Task: estimate the GGA-PBEsol result for Ba2Pd4Sn3Bi (space group C222).
Answer: N(E) within ~0.4 eV of E_F 0.529 states/eV per atom

Q: What does GGA-PBEsol give for Au substituting for Cu in Y2Rh3Cu (space group R-3m) (1 in 4)?
A: The N(E) within ~0.4 eV of E_F is 0.747 states/eV per atom.

Task: estimate the r2SCAN+D3(BJ)-ATM result for a neutral Mg-on-Y antisite in ZnCuAgY3Mg3 (space group P-6) (27 atoms per supercell, pure elements as reference) (remark: doubtful: it includes the strain energy of another functional's geometry).
Answer: defect formation energy 0.79 eV

Task: estimate the HSE result for the (100) surface of Sn2Pb3SeTe4 (space group Imm2) (slab thickness = 6.7 Å).
Answer: work function Φ 4.23 eV

Q: What does PET-OMAD-S (machine-learned potential) give for GaIn3Al2N2As4 (space group Cm) (remark: doubtful: the cell and its end members may not have kept one structure)?
A: The mixing energy relative to In5GaN2As4 and Al5GaN2As4 in the Cm structure is 63.76 meV/atom.

Task: estimate the HISS result for the (110) surface of LiGaSi (space group F-43m) (22.6 Å film).
Answer: electron affinity 4.17 eV

Q: What does OFR2 give for a neutral Se-on-S antisite (site 2 of 5) in Mo3TiS5Se3 (space group Cm) (24 atoms/cell)?
A: The N(E) within ~0.4 eV of E_F is 0.299 states/eV per atom.

Task: estimate the MS2 result for Ta2PTe7I2 (space group P1) (well-separated dopants) (remark: doubtful: it includes the strain energy of another functional's geometry).
Answer: E_int of the pair (< 0 for attraction) -0.466 eV

Task: estimate the r2SCAN+rVV10 result for the (010) surface of LiC2HO2 (space group P-1) (slab thickness = 9.4 Å).
Answer: valence band maximum below the vacuum level 6.63 eV

Task: estimate the MS0 result for AlMn4C2As (space group P-6m2).
Answer: N(E) within ~0.4 eV of E_F 0.383 states/eV per atom, spin polarization near E_F -15.53 % and largest local spin magnetic moment μ_spin 2.193 μB

Q: What does r²SCAN give for a neutral vacancy on the O sublattice in PdRaO3 (space group P63mc) (30 atoms/cell)?
A: The mean radial shift ⟨Δr⟩ of the defect's first neighbours (negative if inward) is -0.038 Å and the largest displacement of a host atom is 0.168 Å.

Task: estimate the HSE06+SOC result for CeCuOS (space group P4/nmm).
Answer: magnetic moment per atom 0.21 Bohr magnetons per atom

Q: What does rSCAN give for a neutral vacancy on the H sublattice (site 2 of 2) in FeAcNaH6 (space group P3m1) (27 atoms/cell)?
A: The calculated max. energy gap near E_F is 0.906 eV and the calculated HOMO-LUMO energy gap ΔE_HL is 0.906 eV.

Q: What does r²SCAN give for the (100) surface of cobalt digermanide (space group C2/m) (slab thickness = 7.2 Å)?
A: The surface energy is 1.11 J/m^2.

Task: estimate the HSE result for a Be-for-Ge substitution in copper germanium telluride (space group Cm) (1 in every 5 substituted).
Answer: N(E) within ~0.4 eV of E_F 0.223 states/eV per atom

Q: What does HSEsol give for a (100) film of Al2Ag4La (~10 Å thick, indexed on the ordered crystal's axes)?
A: The work function Φ is 3.79 eV.